{"formula": "F occupying the oxygen site in a-InGaZnO4", "case": "at an O site originally bonded to Ga at 1.92 Å, Zn at 1.94 Å, Zn at 1.99 Å, Zn at 2.06 Å", "xc": "r²SCAN", "remark": "a learned potential made the glass; not checked against measurements; one site in one model", "reaction energy of filling the O vacancy (negative if favourable) (from ½F2, charge 0 when empty and +1 when filled, Fermi level at the conduction band minimum) [eV]": -4.66, "reaction energy of filling the O vacancy (negative if favourable) (from ½F2, charge +2 when empty and +1 when filled, Fermi level at the conduction band minimum) [eV]": -4.78}